{"formula": "trigonal VPt2S6", "sg": "P-3m1, no. 164", "case": "pressurized to 8 GPa", "xc": "rev-vdW-DF2", "net spin moment [μB per atom]": 0.14}
{"formula": "monoclinic GdHO2", "sg": "P21/m, no. 11", "xc": "hybrid DFT (HSE06)", "net spin moment [μB per atom]": 1.75}